We ran r²SCAN+rVV10 on AlCsO6Ti2 (P-1, triclinic) and found that its E_f is -3.21 eV atom⁻¹.

When CoF4 (P-1, triclinic) is calculated with r²SCAN+U, the E_f is -1.63 eV atom⁻¹.

We ran r²SCAN+rVV10 on Cl2Gd2N (P3m1, trigonal) and found that its E_f is -2.24 eV atom⁻¹.

We ran r²SCAN+U on LiV2F6 (P321) and found that its E_f is -3.16 eV atom⁻¹.

We ran r2SCAN on Bi2Ni3Se2 (C2/m, monoclinic) and found that its E_f is -0.23 eV atom⁻¹.

We ran r²SCAN+rVV10 on NaO4Pt2 (P-1, triclinic) and found that its E_f is -0.81 eV atom⁻¹.

We ran r2SCAN on As2GeLi3Mn3 (P-62m, hexagonal) and found that its E_f is -0.40 eV atom⁻¹.

When Au2CsF7 (C2/c, monoclinic) is calculated with r2SCAN, the E_f is -1.65 eV atom⁻¹.

We ran PBE on Al12Si3Ta2Ti3 (I4/mmm, tetragonal) and found that its E_f is -0.35 eV atom⁻¹.

We ran r2SCAN on TaV6Sn2Ge4 (P6/mmm) and found that its E_f is -0.28 eV atom⁻¹.

We ran r²SCAN+rVV10 on Br2Ca (C2/m, monoclinic) and found that its E_f is -2.27 eV atom⁻¹. Experimentally, Br2Ca (Pnnm) has a formation enthalpy of -682.8 kJ/mol.

When antifluorite BBe2 (Fm-3m, cubic) is calculated with r2SCAN, the E_f is 0.05 eV atom⁻¹. Measurements on BBe2 (Fm-3m) find a formation enthalpy of -16.7 kcal/mol, or -0.241 eV/atom (298 K).

We ran r2SCAN on BiFeO4 (P2/c) and found that its E_f is -1.20 eV atom⁻¹.

When Cu2N4PTa (Pc, monoclinic) is calculated with r²SCAN+rVV10, the E_f is -0.51 eV atom⁻¹.

When GdMg4Ag5 (P4/m) is calculated with r2SCAN, the E_f is -0.18 eV atom⁻¹.

When Br (I4/mmm) is calculated with r²SCAN+D3, the E_f is 0.22 eV atom⁻¹.

We ran r²SCAN+rVV10 on Cd2KMn2P3 (R3m, rhombohedral) and found that its E_f is -0.42 eV atom⁻¹.

When ClRa2Sb (Fm-3m, cubic) is calculated with HSEsol, the E_f is -1.65 eV atom⁻¹.

When InLi2Nd (Fm-3m, cubic) is calculated with r2SCAN, the E_f is -0.41 eV atom⁻¹.

We ran PBE on Ni2OsTa2 (P4/mmm, tetragonal) and found that its E_f is -0.31 eV atom⁻¹.

We ran r²SCAN+rVV10 on Cs3Fe4F12 (Cm) and found that its E_f is -2.68 eV atom⁻¹.

We ran r²SCANh on BrCa2H3 (P-3m1, trigonal) and found that its E_f is -1.10 eV atom⁻¹.

We ran r²SCAN+rVV10 on ClRe3S2Te2 (P-1, triclinic) and found that its E_f is -0.49 eV atom⁻¹.

We ran PBE0 on Lu4O14ReV3 (R-3m, rhombohedral) and found that its E_f is -2.98 eV atom⁻¹.

We ran PBE on Bi2Te3 (Fddd, orthorhombic) and found that its E_f is -0.22 eV atom⁻¹. Experiment gives Bi2Te3 (R-3m) a formation enthalpy of -77.4 kJ/mol (298 K).

When CuNiO5S (C2/m, monoclinic) is calculated with r²SCAN+U, the E_f is -1.29 eV atom⁻¹.

When AlBa12Ho7O24 (P-1, triclinic) is calculated with HSE06, the E_f is -3.06 eV atom⁻¹.

We ran r²SCAN+U on AlH6O12U3 (R-3, rhombohedral) and found that its E_f is -2.47 eV atom⁻¹.

We ran optB86b-vdW on matlockite-type BiBrO and found that its E_f is -1.24 eV atom⁻¹. Experiment gives it a formation enthalpy of -297 kJ/mol.

We ran r²SCAN+D4 on (C4H8O2)(Cl2) (C2/m, monoclinic) and found that its E_f is -0.32 eV atom⁻¹.

We ran PBE on Co9Cl (I4/mmm) and found that its E_f is -0.02 eV atom⁻¹.

When As3Mn (Im-3, cubic) is calculated with r2SCAN, the E_f is -0.16 eV atom⁻¹.